Simulation summary

Formula, Symmetry, Method, Result
Al10Fe2Sc, "Cmcm, #63", DFT-r2SCAN, mean net atomic charge of Sc from Bader analysis 1.50 e; mean net atomic charge of Fe from Bader analysis -4.52 e; mean net atomic charge of Al from Bader analysis 0.75 e
Mg3Ba, "Fm-3m, #225", DFT-r2SCAN, volume 30.5 Å³ per atom
Zr2Rh5In, Pbam, DFT-r2SCAN, volume 16.0 Å³ per atom
Zr2Rh3Si4, Cmce, DFT-r2SCAN, spectral reflectance R(λ) at 450 nm 43 %; spectral reflectance R(λ) at 550 nm 49 %; spectral reflectance R(λ) at 633 nm 52 %; spectral reflectance R(λ) at 650 nm 53 %
Hf3Fe2Zn3, P-62m, DFT-r2SCAN, net magnetization 0.40 μB/atom
GdLuO3, Pnma, DFT-r2SCAN, occupation n_4f per Lu atom 14; normalized first moment of the occupied Lu 4f projected density of states about the VBM -1.42 eV; occupation n_2p per O atom 4.9; normalized first moment of the occupied O 2p projected density of states about the VBM -1.98 eV
SnGaLa6, "P4/mmm, #123", DFT-r2SCAN, σ_abs/V for a small spherical nanoparticle in water at λ = 400–700 nm 17 μm²/μm³; σ_abs/V for a small spherical nanoparticle in water at λ = 700–1350 nm 3.7 μm²/μm³
Sn4Ni2Sr3, "C2/m, #12", DFT-r2SCAN, V_zz(Ni) 1.76 ×10²¹ V/m²; asymmetry parameter of the electric field gradient at Ni 0.03; size of the Ni NMR quadrupolar coupling C_Q 6.88 MHz; position of the highest-frequency peak in the nickel NQR spectrum 3.44 MHz
RbTl2MoF6, P21/c, r2SCAN+U, distance to the convex hull 0.0 meV/atom; crystal density 5.96 g/cm³; formation enthalpy with spin-orbit coupling -2.494 eV/atom
MoNb5Ti2, "I4/mmm, #139", DFT-r2SCAN, mean Bader basin volume V_Bader of Ti 12.7 Å³; mean Bader basin volume V_Bader of Nb 18.9 Å³; mean Bader basin volume V_Bader of Mo 19.6 Å³
FeTlBr4, "Pnna, #52", r2SCAN+U+rVV10, critical temperature for antiferromagnetic order 18 K; mean-field transition temperature T_MF 26 K; Weiss temperature -48 K; width of the magnon spectrum 3.8 meV
TcPbCl6, "C2/m, #12", r2SCAN+rVV10, magnitude of the Tc spin magnetic moment with spin-orbit coupling 2.00 μ_B
YMgRh4Ga2, P4/mmm, DFT-r2SCAN, electronic DOS at the Fermi energy 0.26 per eV per atom
Al2Ag8Mg, "C2/m, #12", DFT-r2SCAN, Drude plasma energy ħΩ_p 6.94 eV; root-mean-square Fermi velocity 11.2 ×10⁵ m/s; product of electrical resistivity ρ and carrier mean free path λ 12.0 ×10⁻¹⁶ Ω m²; minimum plasma frequency 6.43 eV; maximum Drude plasma frequency 7.28 eV; product of resistivity and electron mean free path along the most favourable axis 10.9 ×10⁻¹⁶ Ω m²
ordered Mg2PtGa0.5Al0.5, "P-6m2, #187", DFT-r2SCAN, σ_abs/V for a small spherical nanoparticle in water at λ = 400–700 nm 19 μm²/μm³; σ_abs/V for a small spherical nanoparticle in water at λ = 700–1350 nm 4.7 μm²/μm³
Co3NiO8, "C2/m, #12", r2SCAN+U, ΔH_f -0.76 eV/atom